Crystal & Space group & System & Functional & E$_f$ [eV] \\
\hline
ScCoNiGa & F-43m & neutral Co-on-Sc antisite, 32-atom cell, from the pure elements & DFT-PBEsol & 1.68 \\